We ran PBEsol on Lu-doped wurtzite GaN with Lu on 33.3% of cation sites ((0001)-oriented film at +1% biaxial strain, single Ga32Lu16N48 special quasirandom structure, monodomain) (remark: not checked against measurements) and found that its piezoelectric constant e33 is 2.03 C/m², its piezoelectric constant e31 is -0.54 C/m², its piezoelectric constant e15 is -0.22 C/m² and its piezoelectric constant e31,f of a clamped film is -1.69 C/m².
We ran r2SCAN on an extra Co atom in porous organosilicate glass (SiCOH) with two methyl groups to three Si (charge +2, Fermi level at mid-gap, mean over cells' lowest sites) (remark: not checked against measurements; the glass is a bond-switching model) and found that its solution energy (against bulk Co) is 4.73 eV and its solution energy (against a free Co atom) is 0.11 eV.
We ran rev-vdW-DF2 on a single Cr adatom on Si(111), with one H on each top Si atom (remark: the same calculation in r2SCAN+rVV10 missed its lab check on barriers) and found that its hopping diffusion barrier in the easiest direction is 0.210 eV.
When the CHC adsorbate on the Ni/Si-terminated NiSi(111) slab with a pre-existing Si adlayer of 13.0 atoms nm⁻² (1.16 nm² of surface per periodic cell) is calculated with rev-vdW-DF2 (remark: this method missed its lab check on clean surfaces), the formation energy (against CH4(g) and H2(g)) is 2.93 eV and the change in adsorption energy from the clean surface (positive if weaker) is -0.07 eV.
When the gas-phase dissociation GeH(NMe2)⁺ → Ge(NMe2) + H⁺ is calculated with ωB97M-V//ωB97X-D3(BJ) (remark: not checked against measurements), the dissociation energy at 0 K is 8.06 eV.
When Y on Si's site in HfSiO4 in I41/amd is calculated with DD-RSH-CAM (remark: this method missed its lab check), the transition level above valence band (0/-1) is 2.66 eV and the transition level below conduction band (0/-1) is 6.20 eV.
We ran RPBE-D3//r2SCAN+rVV10 on CF4 on hydroxylated α-quartz SiO2(0001) with 9.7 geminal (Q2) silanols per nm² (coverage 0.70 × 10¹⁴ cm⁻², molecular state) (remark: the same calculation in r2SCAN+rVV10 missed its lab check) and found that its adsorption energy (negative if bound) is -0.11 eV.
We ran optB88-vdW//r2SCAN+rVV10 on HfCl4 adsorbed on a full inhibitor layer of benzotriazole (bound by benzotriazole → C6H5N3*; 1.9 per nm²) on clean (0001) surface of ruthenium (cell footprint 1.57 nm²) (remark: not checked against measurements) and found that its molecular adsorption energy (negative if bound) is -2.30 eV.
We ran PBEsol + Boltzmann transport with a constant mean free path on nickelphosphide (trinickel phosphide) (cell and coordinates from the r²SCAN meta-GGA) (remark: the same calculation in r2SCAN missed its lab check; so anisotropic that a polycrystal's value can lie far from the mean) and found that its apparent carrier density from the size of the mean Hall coefficient at 295 K is 4.76 ×10²² cm⁻³ and its Hall mobility at 295 K per nm of mean free path is 0.774 cm²/(V s).
We ran ωB97M-V//r2SCAN+rVV10 on the ligand transfer F* + BCl3 → Cl* + BFCl2, which hands Cl to a top Ga atom (originally bonded to 5 F) on five-coordinate site of GaF3(01-12) (simulation cell with a 2.01 nm² cross-section parallel to the surface) (remark: not checked against measurements) and found that its adsorption energy before reaction (negative if bound) is -1.13 eV and its reaction energy (from the separated reactants to the adsorbed products, before desorption) is -1.07 eV.
We ran RPA@PBEsol//r2SCAN+rVV10 on atomic O adsorbed on hydroxylated monoclinic ZrO2(-111), with 4.5 bridging OH per nm² (adsorbate surface density 0.75 × 10¹⁸ m⁻²) (remark: not checked against measurements; a bond of the surface opens) and found that its adsorption energy (negative if bound) is -2.27 eV.
We ran ωB97M-V/SMD//B3LYP-D4 on the first intermediate in the aqueous cleavage of the Si-O bond of Si(OH)3-OH by HF with H3PO4 (3 further explicit waters, etchant at 1 mol/L, its parts already together, associative path; at this point: adduct) and found that its Si-O Wiberg bond order (bond to the leaving group) is 0.66, its intrinsic atomic orbital charge on the central Si is 1.93 e, its intrinsic atomic orbital charge on the leaving O is -0.88 e and its Si-F Wiberg bond order (new bond) is 0.48.
We ran r2SCAN on polar orthorhombic (Pca21) HfO2 with Sr on 3.12% of the cation sites and compensating vacancies on 1.56% of the O sites ((001) film at -1% biaxial strain, one quasi-random Hf31SrO63 cell) (remark: not checked against measurements) and found that its lattice constant a is 5.207 Å, its lattice constant b is 4.985 Å and its lattice constant c is 5.115 Å.
When the intermediate in the aqueous cleavage of the Ga-O bond of Ga(OH)2(H2O)-OIn(OH)2(H2O) (a cluster model of an oxide of In, Ga, Zn or Sn, such as IGZO or ITO) by F⁻ (3 further explicit waters, etchant at 1 mol/L, a path on which the metal first binds the new group; at this point: with the bond whole and a new group other than water on the metal) is calculated with B3LYP-D4/C-PCM, the Ga-O distance (bond to the leaving group) is 1.913 Å, the Ga-F distance (new bond) is 1.935 Å and the angle between the new bond and the bond to the leaving group is 93 degrees.
When Al(N(CH3)2)2(C5H5) adsorbed on the mixed Al–Ir termination of IrAl(110) is calculated with detailed balance with unit sticking on RPBE//rev-vdW-DF2 (remark: the same calculation in rev-vdW-DF2 missed its lab check on binding energies), the log10 of the desorption rate constant in s⁻¹ (200 °C) is 8.3, the log10 of the desorption rate constant in s⁻¹ (300 °C) is 10.6 and the log10 of the desorption rate constant in s⁻¹ (400 °C) is 12.2.
When a freestanding 0.49-nm-thick (11-20)-oriented thin film of molybdenum monophosphide in P-6m2 (thickness 3 ML, temperature 300 K, current direction [0001]) is calculated with RPBE on rescaled r2SCAN geometries (remark: not checked against measurements), the ballistic conductance per width is 1.81 G₀/nm, the ballistic conductance per cross-sectional area is 0.288 ×10¹⁵ S/m², the ratio to the bulk's ballistic conductance per area is 0.391 and the ratio to the bulk's conductivity (at the same constant relaxation time) is 0.271.
We ran PBEsol on Si in an interstitial position in gallium(III) arsenide (in the lowest-energy configuration along its migration path) (remark: the same calculation in r2SCAN missed its lab check) and found that its relaxation volume (charge +2, Fermi level at the valence band top) is 19.9 Å³ and its relaxation volume (charge +2, Fermi level at the conduction band bottom) is 54.2 Å³.
When a free-standing 0.61 nm thick (111) film of CoSi2 in Fm-3m (6 atomic layers, both faces Si-terminated and cut 0.77 Å above the next Co layer, with 8.2 H atoms/nm² adsorbed in an ordered layer on the top face, 300 K, current along [10-1]) is calculated with r2SCAN (remark: not checked against measurements), the ballistic conductance per width is 4.31 G₀/nm, the ballistic conductance per cross-sectional area is 0.545 ×10¹⁵ S/m², the ratio to the bulk's ballistic conductance per area is 0.682, the ratio to the bulk's conductivity (at the same constant relaxation time) is 0.732 and the ratio to the clean film's ballistic conductance (along the same crystal direction) is 0.513.
When zb-AlN:Zn,Zr with Zn on 16.7% and Zr on 16.7% of cation sites (stress-free, Al32Zn8Zr8N48 SQS supercell, one configuration) is calculated with r2SCAN+rVV10, the effective coordination number of Al is 4.0, the mean bond length of Al is 1.899 Å, the effective coordination number of Zr is 4.0, the mean bond length of Zr is 2.058 Å, the effective coordination number of Zn is 3.9 and the mean bond length of Zn is 2.042 Å.
We ran ωB97M-V//ωB97X-D3(BJ) on dissociative electron capture by gaseous Hf(O)H2 to give Hf(O)H⁻ and atomic hydrogen (remark: not checked against measurements) and found that its thermochemical threshold energy at 0 K is 1.58 eV.
When the splitting of adsorbed MoI into molybdenum and iodine adatoms on the (110) face of molybdenum already covered with 8.0 oxygen atoms per square nanometer (1.12 nm² of surface per periodic cell) is calculated with rev-vdW-DF2 (remark: this method missed its lab check on clean surfaces' barriers; the barrier may be too high, as the path starts above the reactants' lowest state; the layer rearranges into a higher form than its reference, and a lower one may exist), the energy of the transition state less that on the clean surface, both relative to the gas is 1.71 eV.
When an In atom (bonded to 5 O and 1 H; to 6 O without the defect; 2.23 Å from the defect) at an O vacancy holding one H (charge +1; as H on metal; the missing O was bonded to 2 In, 1 Ga and 1 Zn; nearest metals Ga at 2.0 Å, In at 2.3 Å, Zn at 2.3 Å, In at 2.4 Å and Zn at 3.3 Å) in non-crystalline InGaZnO4 is calculated with LAK on r2SCAN geometries (remark: such values missed their lab check, which had only other elements; a learned potential made the glass), the quadrupole coupling C_Q of ¹¹⁵In is 149 MHz.
We ran DD-RSH-CAM on Sn on the Hf site in 1T-hafnium disulphide in P-3m1 and found that its zero phonon line (hole capture at charge -1) is 1.72 eV, its relaxation energy (hole capture at charge -1) is 0.32 eV, its mean phonon energy (hole capture at charge -1) is 34 meV, its lower bound on the Huang Rhys factor (hole capture at charge -1) is 9.4, its classical barrier to nonradiative capture (hole capture at charge -1) is 1.55 eV and its emission peak if radiative (hole capture at charge -1) is 1.40 eV.
We ran r2SCAN on Gd-doped wurtzite GaN with Gd on 16.7% of cation sites ((0001)-oriented film at +2% biaxial strain, single Ga40Gd8N48 special quasirandom structure, monodomain) (remark: not checked against measurements) and found that its elastic constant C11 is 258 GPa, its elastic constant C12 is 106 GPa, its elastic constant C13 is 99 GPa, its elastic constant C33 is 262 GPa and its elastic constant C44 is 81 GPa.
We ran r2SCAN+rVV10 on the reaction Si-O + HBr → Si-Br + H-O of one molecule with one Si-O bond in organosilicate glass (SiCOH) with CH2 as a quarter of its bridges (modelled as Si32C16O48H32) (at one 1.62 Å bond picked as typical, with the attacked Si bonded to 4 O, and the leaving O to 2 Si at an angle of 136° to the bond) (remark: this method missed its lab check on reaction energies; the glass is a bond-switching model; the attacked bond doesn't fully break) and found that its free energy of reaction (each gas at 1 bar, 25 °C) is 1.78 eV, its free energy of reaction (each gas at 1 bar, 400 °C) is 2.38 eV and its free energy of reaction (each gas at 1 bar, 900 °C) is 3.14 eV.
When a surface W atom (bonded to 10 W, and to Cl of the adsorbate; level with the adsorbate-free surface's top heavy atom; one of 3 alike) beside reacted SiMe3Cl (split into C3H9Si (on W) and Cl (on W)) on pristine tungsten (110) substrate (adsorbed at a surface density of 0.88 × 10¹⁴ per cm²) is calculated with PBEsol ΔSCF on r2SCAN+rVV10 geometries (remark: its lab check passed, but had no case like this; other products may be lower), the core-level W 4f7/2 binding energy (from the Fermi level, calibrated to one measured line) is 31.25 eV and the core-level W 4f7/2 binding-energy shift (relative to the substrate's own line) is -0.15 eV.
We ran RPBE on rescaled r2SCAN geometries on a free-standing 2.95 nm thick (110) film of RuAl in Pm-3m (14 atomic layers, with 7.9 F atoms/nm² adsorbed in an ordered layer on the top face, 300 K, current along [001]) (remark: not checked against measurements; functionals differ widely on its moments) and found that its ballistic conductance per width (Fermi level shifted by -0.2 eV) is 47.2 G₀/nm, its ballistic conductance per width (Fermi level shifted by -0.1 eV) is 45.7 G₀/nm, its ballistic conductance per width (Fermi level shifted by +0.1 eV) is 40.7 G₀/nm and its ballistic conductance per width (Fermi level shifted by +0.2 eV) is 35.8 G₀/nm.
We ran r2SCAN on PBEsol geometries on randomly placed B atoms on Si sites in MoSi2 in I4/mmm (5.8 per 100 lattice sites, or 9% of the Si sites) and found that its rough share of the projected density of states at the Fermi level (on Mo) is 97 %, its rough share of the projected density of states at the Fermi level (on Si) is 2 % and its rough share of the projected density of states at the Fermi level (on B) is 1 %.
We ran r2SCAN+rVV10 on polar orthorhombic (Pca21) ZrO2 with Y on 12.5% of the cation sites, Ge on 6.25% of the cation sites and compensating vacancies on 3.12% of the O sites (stress-free, one quasi-random Zr26Y4Ge2O62 cell) (remark: the polar phase is strongly distorted) and found that its mean Born effective charge of Y is 4.01 e, its mean Born effective charge of Zr is 5.30 e, its mean Born effective charge of Ge is 3.92 e and its mean Born effective charge of O is -2.61 e.
When an isolated Be⁰–Ta⁰ atom pair (most stable electronic state found, E = 0 for the dissociated atoms) is calculated with scalar-relativistic r2SCAN (remark: not checked against measurements; lacks spin-orbit coupling, which matters here), the interaction energy (0.7 Å apart) is 156.8 eV, the interaction energy (0.8 Å apart) is 95.24 eV, the interaction energy (0.9 Å apart) is 58.20 eV, the interaction energy (1 Å apart) is 35.84 eV, the interaction energy (1.1 Å apart) is 22.43 eV and the interaction energy (1.2 Å apart) is 14.41 eV.
We ran RPBE at r2SCAN's lattice on Si on the Ga site neighboring H in an interstitial position in gallium(III) nitride (charge 0, Cs symmetry, local vibrational mode: the 2nd highest of 11) and found that its harmonic wavenumber is 1433 cm-1.
We ran r2SCAN+rVV10 on OH adsorbed on Ir(111)-(2×2)-O with 0.25 ML O in fcc hollows (coverage 0.98 × 10¹⁴ cm⁻², molecular state) (remark: not checked against measurements) and found that its adsorption energy (negative if bound) is -2.81 eV.